r2SCAN gives Ni3PdGe4 [Cc, monoclinic] an average bond length from Ni to its 10 closest atoms of 2.601 Å and an average bond length from Pd to its 10 closest atoms of 2.640 Å.